Calculated properties

4H-carborundum, C vacancy complexed with a Mg atom occupying a Si lattice site (V_C–Mg_Si), 4H polytype, charge -1, spin 1/2, on the hexagonal site of C and the quasi-cubic site of Si, about Cs symmetry, nucleus: Si with 4 C at 1.88 to 1.89 Å, 3.03 Å from the atom with the most spin, mean of 2 alike
functional: PBEsol on HSE06 geometries
remark: the isotropic part lacks core polarization
isotropic part of the ²⁹Si hyperfine tensor: -22.3 MHz
²⁹Si anisotropic hyperfine parameter b (with A∥ = a + 2b): -1.81 MHz

alpha-quartz silicon(IV) oxide, C atom occupying an O lattice site complexed with an As atom occupying a Si lattice site (C_O–As_Si), charge 0, spin 1/2, about C1 symmetry, nucleus: Si with 4 O at 1.60 to 1.64 Å, 2.81 Å from the atom with the most spin
functional: r2SCAN on HSE06 geometries
remark: the isotropic part lacks core polarization
isotropic part of the ²⁹Si hyperfine tensor: -48.4 MHz
²⁹Si anisotropic hyperfine parameter b (with A∥ = a + 2b): -3.55 MHz

diamond cubic Si (space group Fd-3m), interstitial vanadium (V, which isn't a vacancy), charge 0, spin 5/2, about Td symmetry, nucleus: Si with 4 Si at 2.35 to 2.40 Å and 1 V at 2.72 Å, 2.72 Å from the atom with the most spin, mean of 6 alike
functional: r2SCAN on HSE06 geometries
remark: the ground state is unsure; rough, as it's sensitive to the k-mesh; the isotropic part lacks core polarization
isotropic part of the ²⁹Si hyperfine tensor: 5.07 MHz
²⁹Si anisotropic hyperfine parameter b (with A∥ = a + 2b): -1.69 MHz

β-trisilicon tetranitride (space group P63/m), O atom occupying a N lattice site complexed with a B atom occupying a Si lattice site (O_N–B_Si), charge -1, spin 1/2, on the N site with 3 Si at a mean 1.74 Å, about C1 symmetry, nucleus: Si with 4 N at 1.70 to 1.76 Å, 3.1 Å from the atom with the most spin
functional: hybrid DFT (HSE06)
remark: this charge is never the stable one; the isotropic part lacks core polarization
isotropic part of the ²⁹Si hyperfine tensor: -133 MHz
²⁹Si anisotropic hyperfine parameter b (with A∥ = a + 2b): -5.65 MHz